Compound & Case & Functional & Remark & Lower estimate of log10 of the relative uptake rate, Cu(111) vs. SiOCH, at T = 150 °C & Lower estimate of log10 of the relative uptake rate, Cu(111) vs. SiOCH, at T = 250 °C & Lower estimate of log10 of the relative uptake rate, Cu(111) vs. SiOCH, at T = 350 °C & Upper limit of log10(R_Cu(111)/R_SiOCH) for uptake at 150 °C & Upper limit of log10(R_Cu(111)/R_SiOCH) for uptake at 250 °C & Upper limit of log10(R_Cu(111)/R_SiOCH) for uptake at 350 °C \\
\hline
bare Cu(111) versus methylated amorphous SiO$_2$ (SiOCH model) with 2.8 Si-CH$_3$ per nm² and 1.4 OH per nm² & initial uptake of bis(ethylcyclopentadienyl)ruthenium after the inhibitor (dimethylamino)dimethyl(3,3,3-trifluoropropyl)silane (100 Pa; a full layer wherever it stays), precursor pressure at the surface 10 Pa & transition-state theory on rev-vdW-DF2//r2SCAN+rVV10 (no better than guessing on published processes) & this method missed its lab check on sticking probabilities; first steps on ideal surfaces, not a film's selectivity; one patch of a glass that a learned potential made; the limits are for a further step that takes 1 s or no time; the slab may have a lower form; this approach missed its lab check on selectivity; uptake on Cu(111) may be too high; uptake on SiOCH may be too high & 22.0 & 17.1 & 14.2 & 24.2 & 18.8 & 15.7 \\